| formula | symmetry | theory | optical absorption per unit volume of a small spherical particle in water between 400 and 700 nm [μm²/μm³] | optical absorption per unit volume of a small spherical particle in water between 700 and 1350 nm [μm²/μm³] |
|---|---|---|---|---|
| BaSr4Mg | P4/mmm | r2SCAN | 52 | 8.8 |
| BaV2P2 | I4/mmm | r2SCAN | 16 | 6.7 |